DFT results

- a-Si–B–H (44 at.% Si, 18 at.% B and 38 at.% H, 1.761 g/cc): r2SCAN+rVV10 (remark: a learned potential made the glass; the alloy has partly unmixed) Cahill-Pohl minimum thermal conductivity at 300 K 1.1 W/(m K), Cahill-Pohl minimum thermal conductivity at high temperature 1.3 W/(m K), longitudinal speed of sound 6.32 km/s, transverse speed of sound 3.72 km/s
- a-Si₀.₆₆Al₀.₁₂P₀.₁₂Y₀.₁O₁.₉₅: r2SCAN+rVV10 (remark: a learned potential made the glass) Cahill-Pohl minimum thermal conductivity at 300 K 1.0 W/(m K), Cahill-Pohl minimum thermal conductivity at high temperature 1.2 W/(m K), longitudinal speed of sound 5.89 km/s, transverse speed of sound 3.42 km/s
- a-Ta₀.₅₃Nb₀.₄₇O₂.₅: r2SCAN+rVV10 (remark: a learned potential made the glass; the cells have voids) Cahill-Pohl minimum thermal conductivity at 300 K 0.71 W/(m K), Cahill-Pohl minimum thermal conductivity at high temperature 0.76 W/(m K), longitudinal speed of sound 3.97 km/s, transverse speed of sound 2.20 km/s
- amorphous Ge14Ga8Te78: r2SCAN+rVV10 (remark: a learned potential made the glass; its conductivities tend to be high) Cahill-Pohl minimum thermal conductivity at 300 K 0.24 W/(m K), Cahill-Pohl minimum thermal conductivity at high temperature 0.24 W/(m K), longitudinal speed of sound 2.23 km/s, transverse speed of sound 1.19 km/s
- a-Al₀.₅₆Hf₀.₄₄OxNy (N/(N+O) = 0.45): r2SCAN+rVV10 (remark: a learned potential made the glass) Cahill-Pohl minimum thermal conductivity at 300 K 1.1 W/(m K), Cahill-Pohl minimum thermal conductivity at high temperature 1.3 W/(m K), longitudinal speed of sound 5.96 km/s, transverse speed of sound 3.17 km/s
- amorphous Ge48Te52: r2SCAN+rVV10 (remark: a learned potential made the glass; its conductivities tend to be high) Cahill-Pohl minimum thermal conductivity at 300 K 0.31 W/(m K), Cahill-Pohl minimum thermal conductivity at high temperature 0.32 W/(m K), longitudinal speed of sound 2.64 km/s, transverse speed of sound 1.48 km/s
- a-Sn₀.₃₈In₀.₃₆Ga₀.₂₆O₁.₆₉: r2SCAN+rVV10 (remark: a learned potential made the glass) Cahill-Pohl minimum thermal conductivity at 300 K 0.94 W/(m K), Cahill-Pohl minimum thermal conductivity at high temperature 1.1 W/(m K), longitudinal speed of sound 5.11 km/s, transverse speed of sound 2.61 km/s
- a-Zr₀.₆₉Si₀.₂₅Hf₀.₀₆O₂: r2SCAN+rVV10 (remark: a learned potential made the glass) Cahill-Pohl minimum thermal conductivity at 300 K 1.1 W/(m K), Cahill-Pohl minimum thermal conductivity at high temperature 1.2 W/(m K), longitudinal speed of sound 5.79 km/s, transverse speed of sound 3.04 km/s